Computed values

gaseous Cr(C6H6)⁻, in loosely held pieces, anion of: (benzene)chromium; ωB97M-V//ωB97X-D3(BJ); ground-state spin multiplicity: 6
gas-phase dissociative electron attachment e⁻ + Mo(acac) → Mo + acac⁻, acac: acetylacetonato; CCSD(T)//ωB97X-D3(BJ) (remark: not checked against measurements; a ground state's spin is unsure); thermochemical threshold energy at 0 K: 0.39 eV
H3O⁺-assisted cleavage of the Ge–O bond by HF in water for the Ge(OH)-OGeOH cluster model of GeO, associative mechanism, 3 additional explicit waters, preformed etchant complex at 1 mol/L; LC-ωPBE-D3(BJ)/SMD//B3LYP-D4 (remark: this method missed its lab check); Gibbs energy barrier at 25 °C (largest rise from the reactants or any minimum reached first): 26.2 kJ/mol; log10 of the Eyring rate per bond in s⁻¹ (25 °C, 1 mol/L of preassociated etchant): 8.2
alpha-GaN, substitutional Fe on the Ga site paired with substitutional O on the N site (Fe_Ga–O_N), charge 0, spin 2, about Cs symmetry, nucleus: Ga with 4 N at 1.91 to 1.96 Å, 3.2 Å from the atom with the most spin, mean of 2 alike; r2SCAN on HSE06 geometries; quadrupole coupling eQVzz/h of ⁶⁹Ga: -8.74 MHz; net spin on the atom (in its Voronoi cell): 0.009 electrons
ZnMgO2 (Pmc21), substitutional Be on the Mg site (Be_Mg), ordered alloy; DD-RSH-CAM; emission width at 300 K (electron capture at charge +1): 0.76 eV
AlN(10-10), with one NH2 on each top Al and one H on each top N, reaction N-H* + Ti(OiPr)4 → N-Ti(OiPr)3* + iPrOH (first ligand exchange), 0.93 nm² cell; r2SCAN+rVV10 (remark: this method missed its lab check on barriers; crowded by its periodic images); activation barrier (from the adsorbed state): 0.61 eV; transition-state energy (relative to the separated reactants): -0.58 eV; reverse barrier (from the adsorbed products): 0.08 eV
amorphous In-Ga-Zn oxide (In:Ga:Zn = 5:1:6), Zn atom (bonded to 4 O; to 5 O without the defect; 2.35 Å from the defect) at an O vacancy (charge 0; the missing O was bonded to 2 In and 2 Zn; nearest metals In at 1.6 Å, In at 1.9 Å, Zn at 2.3 Å, Zn at 2.7 Å and Zn at 2.9 Å); LAK on r2SCAN geometries (remark: such values missed their lab check; a learned potential made the glass); quadrupole coupling C_Q of ⁶⁷Zn: 21.6 MHz
amorphous oxide of Ga and Zn in the atomic ratio 5:1, O atom (bonded to 3 Ga; 2.67 Å from the defect) at an O vacancy with one H 2.8 Å away (charge -1; as H on metal; the missing O was bonded to 3 Ga; the metals nearest to the vacant site are Ga at 1.5 Å, Ga at 1.6 Å, Ga at 2.3 Å, Ga at 2.9 Å and Ga at 3.1 Å); r2SCAN (remark: such values missed their lab check; a learned potential made the glass; metals trap two of the electrons); quadrupole coupling C_Q of ¹⁷O: 5.95 MHz; field-gradient asymmetry η: 0.35
a-In–Ga–Zn–O with cation ratio In:Ga:Zn = 3:2:1, O atom (bonded to 3 In and 1 Ga; 2.46 Å from the defect) at an O vacancy (charge +2; the missing O was bonded to 1 In, 1 Ga and 2 Zn; nearest metals Ga at 2.3 Å, Zn at 2.3 Å, Zn at 2.5 Å, In at 2.6 Å and Zn at 3.1 Å); r2SCAN (remark: such values missed their lab check; a learned potential made the glass; the sign means little, as η is near 1); quadrupole coupling C_Q of ¹⁷O: 3.39 MHz; field-gradient asymmetry η: 0.90
an Al vacancy near the interface of pseudomorphic Al0.5Ga0.5N on GaN(0001), 1.0 Å into the Al0.5Ga0.5N from interface 2, the N face, (000-1), of GaN against Al0.5Ga0.5N, at a site bonded to 4 N; TASK (remark: one site in one model; one charge is only metastable; a broken-symmetry spin state; the same calculation in HSE06 missed its lab check); transition level above valence band of GaN (+1/0): -0.05 eV
the reaction Rh(acac)(cod)* → Rh(cyclo[CH2CH2CHCHCH2CHCHCH])(acac)* + H* on Rh(211) precovered with 1.1 acac per nm², 1.78 nm² cell, acac: acetylacetonate, cod: 1,5-cyclooctadiene; r2SCAN+rVV10//rev-vdW-DF2 (remark: the same calculation in rev-vdW-DF2 missed its lab check on clean surfaces' barriers; the clean surface was searched harder than the layer; the slab's lower magnetic state isn't used); energy of the transition state less that on the clean surface, both relative to the gas: 0.13 eV
Si3H8 adsorbed on the Si-terminated (10-12) face of TaSi2 after preadsorption of 7.9 CH3O species per nm², supercell area of 1.53 nm²; optB88-vdW//rev-vdW-DF2 (remark: the layer has a lower arrangement that the search missed; the search may have missed a lower arrangement of the layer; may include a further rebuilding of the surface; a rough estimate, and no saddle; the path's top lies elsewhere); energy to press the molecule through the layer, relative to the gas: 2.00 eV
R3m phase of InGaZnO4 with niobium impurities occupying 6.25% of the indium lattice sites (7.7×10²⁰ per cm³), Ga and Zn in separate layers, periodic neutral dopants, undoped r2SCAN lattice, site symmetry 3m, no SOC; TASK on r2SCAN geometries (remark: the same calculation in HSE06 missed its lab check; another form is close in energy, and other methods may prefer it; dopant states pin the Fermi level, so the carrier count is an estimate); optical effective mass along c (undoped host with as many electrons in rigid bands): 0.394 m_e; optical effective mass perpendicular to c (undoped host with as many electrons in rigid bands): 0.381 m_e
(101) surface of α-cristobalite SiO2 with a single-silanol density of 4.9 nm⁻², O atom (in C6H16O4V; bonded to C and V; accepting an H bond from O; one of 2 alike) of the adsorbed product of the step O-VO(OiPr)2* + H2O → O-V(OH)2(OiPr)2* (earlier: VO(OiPr)3 binds at O-H and loses OiPr as iPrOH), surface concentration Γ = 0.61 nm⁻²; HSE06 ΔSCF on r2SCAN+rVV10 geometries (remark: not checked against measurements; the product may have lower forms); core-level O 1s binding-energy shift (relative to O bonded to C and V in gaseous VO(OiPr)3): 0.58 eV
NO on a fluorinated β-Ga2O3(010) slab with 2.9 terminal and 8.7 bridging F per square nanometre, 0.73 intact molecules per nm²; RPBE-D3//r2SCAN+rVV10 (remark: not checked against measurements; the surface is metastable, as it has a lower form); adsorption energy (negative if bound): -0.50 eV
amorphous InGaZnO4 surface with OH at an areal density of 6.9 nm⁻², Si atom (in Cl2Si; bonded to 2 Cl, and to 2 O of the surface) of the adsorbed product of the step O-H* + O-SiCl3* → (O)2SiCl2* + HCl (earlier: SiCl4 binds at O-H and loses Cl as HCl), surface concentration Γ = 0.86 nm⁻²; PBEsol ΔSCF on r2SCAN+rVV10 geometries (remark: its lab check passed, but had no case like this; one small patch, and a learned potential made the glass; the surface is metastable, as it has a lower form; the product may have lower forms); core-level Si 2p3/2 binding energy (from the vacuum level of the adsorbate-free surface, calibrated to one measured line): 107.18 eV